{"formula": "Zr₂N₂Te", "sg": "P6₃/mmc", "xc": "HSE06", "density of electronic states g(E) within roughly 0.2 eV on either side of the Fermi level [states/eV per atom]": 0.056}